formula  case  theory  nearest surface Al distance from adsorbate Cl [angstrom]  nearest surface Rh distance from adsorbate Cl [angstrom]
atomic Cl adsorbed on Al/Rh-terminated RhAl(110) precovered with 5.9 Cl per nm²  1.01 nm² cell  rev-vdW-DF2  2.32  2.60